formula & case & theory & remark & average adsorption energy per adsorbate at a coverage of 9.8 nm⁻² (negative if bound) [eV] \\
\hline
NO adlayer on the Si-terminated TaSi$_{2}$(10-12) surface & 1.53 nm² cell & r²SCAN+rVV10//rev-vdW-DF2 & not checked against measurements; the surface itself rearranges; at best metastable in rev-vdW-DF2; the program warned about an electronic state & -2.12 \\